Calculated properties

Task: estimate the r²SCAN+rVV10 result for an In_Ge center in tetragonal GeS2 (space group P42/nmc, #137) (1-in-18 replacement) (remark: doubtful).
Answer: M_tot per cell 1 μ_B

Q: What does r²SCAN+rVV10 give for a neutral Sb vacancy in GaBPSb (space group P3m1) (36-atom cell)?
A: The M_tot per cell is 1 μ_B and the largest local spin magnetic moment μ_spin is 0.148 μ_B.

Task: estimate the SCAN result for a V_Ag× center (site 2 of 2) in rhombohedral Ag2TlBiCl6 (space group R3, #146) (30-atom simulation cell) (remark: doubtful).
Answer: M_tot per cell 0.375 μ_B and largest local spin magnetic moment μ_spin 0.083 μ_B

Q: What does DD-RSH-CAM give for a Be_Se center (site 2 of 2) in epsilon-InSe (1-in-16 replacement) (remark: doubtful)?
A: The M_tot per cell is 0.500 μ_B and the largest local spin magnetic moment μ_spin is 0.098 μ_B.

Task: estimate the vdW-DF-cx result for a Pb_Li center in trirutile Li2GeF6 (1-in-8 replacement).
Answer: M_tot per cell 1 μ_B and largest local spin magnetic moment μ_spin 0.457 μ_B

Task: estimate the DFT-PBEsol result for a neutral Cu-on-S antisite in KCuS (space group P63/mmc) (24-atom cell) (remark: doubtful).
Answer: M_tot per cell 0.116 μ_B and largest local spin magnetic moment μ_spin 0.014 μ_B

Q: What does AM05 give for a Ni_Zn center in tetragonal La2FeZnC (space group P4/mmm, #123) (1-in-6 replacement) (remark: doubtful)?
A: The M_tot per cell is 2.86 μ_B.

Task: estimate the DFT (r2SCAN) result for Bi substituting for Si in Lu2Si2O7 (space group C2/m) (1 in 8).
Answer: M_tot per cell 1 μ_B and largest local spin magnetic moment μ_spin 0.355 μ_B

Q: What does DFT-PBEsol give for Pb substituting for Na (8-fold site) in Na2UTeO7 (space group Ama2) (1 in 8)?
A: The M_tot per cell is 1 μ_B and the largest local spin magnetic moment μ_spin is 0.192 μ_B.

Task: estimate the DFT-PBEsol result for Se substituting for Cl in Rb4AuI2Cl (space group P2/m) (1 in 4).
Answer: M_tot per cell 1 μ_B and largest local spin magnetic moment μ_spin 0.805 μ_B

Task: estimate the DFT-PBEsol result for a Cu_Si center in tetragonal SiS2 (1-in-8 replacement).
Answer: M_tot per cell 1 μ_B and largest local spin magnetic moment μ_spin 0.138 μ_B

Task: estimate the optB88-vdW result for a Sb_S center (site 2 of 2) in orthorhombic AgGaS2 (1-in-16 replacement).
Answer: M_tot per cell 0.998 μ_B and largest local spin magnetic moment μ_spin 0.220 μ_B